We ran PET-MAD-S 1.6 (machine-learned potential) on Ag₂Zn₃ in R3̄m and found that its formation energy is -0.04 eV atom⁻¹.